{"formula": "PbHg2MgTe4", "sg": "I-4", "xc": "SCAN", "remark": "doubtful: it includes the strain energy of another functional's geometry", "ΔEf [eV per atom]": -0.3}
{"formula": "Ba5Sb2OTe", "sg": "P4/mmm", "xc": "DFT-r2SCAN", "ΔEf [eV per atom]": -1.8}
{"formula": "Pt3In", "sg": "P63/mmc", "xc": "DFT-r2SCAN", "ΔEf [eV per atom]": -0.4}
{"formula": "ordered Ba0.5Ca0.5As", "sg": "P-6m2", "xc": "vdW-DF3-opt1", "ΔEf [eV per atom]": -1.1}